When magnesium pyrovanadate (Mg$_{2}$V$_{2}$O$_{7}$) in C2/m is calculated with r²SCAN, the mean bond length between the Mg site and its 6 nearest neighbours is 2.105 Å.
When InBiV$_{2}$O$_{8}$ in I$\bar{4}$m2 is calculated with GGA-PBEsol, the ΔE$_{f}$ is -2.00 eV/atom.